Calculated properties

formula & symmetry & theory & density [g/cm³] & mean distance to the nearest neighbour [Å] & lattice constant a [Å] & lattice constant c [Å] & mean distance from the Nb site to its 6 nearest neighbours [Å] \\
\hline
MoNbTe$_{4}$ & #187 & rVV10 & 7.095 & 2.803 & 3.668 & 14.04 & 2.828 \\